When MgYAgCu [F4̄3m, cubic] is calculated with r2SCAN meta-GGA, the cell volume per atom is 19.7 A^3/atom.
When Hf₂ZrN [Immm, orthorhombic] is calculated with HSE06 hybrid DFT, the cell volume per atom is 17.7 A^3/atom.
We ran DFT (PBEsol) on MgY₃GaSi [I4/mmm, tetragonal] and found that its K_0 is 61 GPa.
We ran DFT (PBEsol) on BaSr₂MgSi₂O₈ [P3̄m1, trigonal] (constrained to the BaCa₂MgSi₂O₈ lattice) (remark: without LO-TO splitting) and found that its highest optical phonon frequency at Γ is 1043 cm^-1.
When TlSbTe2 [R3m] is calculated with r2SCAN meta-GGA, the calculated min. direct gap is 0.486 eV.
We ran PBEsol+DMFT on NbCo4Al5 [P4/mmm] and found that its max. long-lived d moment (PM state) is 0.205 μB, its largest unscreened (instantaneous) d-shell local moment is 1.716 μB and its quasi-particle mass in units of the bare band mass is 1.364.
We ran HISS on Fe₉Ge [C2/m, monoclinic] (at a pressure of 5 GPa) and found that its D(E) averaged from about 0.2 eV below to about 0.2 eV above E_F is 0.343 states/eV per atom, its degree of spin polarisation around E_F is -43.51 % and its maximum local spin moment is 2.964 μB.
We ran DFT (PBEsol) on Cu2HgSnSe3Te [Cm] (remark: without LO-TO splitting) and found that its highest optical phonon frequency at Γ is 217 cm^-1.
When NbGa3 [I4/mmm] is calculated with r2SCAN+SOC, the D(E) averaged from about 0.4 eV below to about 0.4 eV above E_F is 0.160 states/eV per atom.
We ran optPBE-vdW on CdHgZn₃S₃Te₂ [Cm, monoclinic] and found that its cell volume per atom is 26.3 A^3/atom.
We ran revTPSS on KYRuH₆ [F4̄3m, cubic] and found that its m_e* is 0.76 m_e.
We ran DFT (PBEsol) on Gd3YO [Pm-3m] (at 0.5 GPa) (remark: without LO-TO splitting) and found that its highest optical phonon frequency at Γ is 281 cm^-1.
We ran SevenNet-l3i5 (machine-learned potential) on CaMnF6 [R-3] and found that its minimum optical phonon frequency ω_min at the Γ point (imaginary modes negative) is 45.15 cm^-1.
When TlGa₂Al₃As₆ [P3m1, trigonal] is calculated with r2SCAN+SOC, the ΔH_f is -0.42 eV atom⁻¹.
When ScAl₂Si [I4̄m2, tetragonal] is calculated with TPSS, the ΔH_f is -0.42 eV atom⁻¹.
When In₈SnPb [C2/m, monoclinic] (-1.6% biaxial strain parallel to (010)) is calculated with DFT (PBEsol), the cell volume per atom is 25.9 A^3/atom.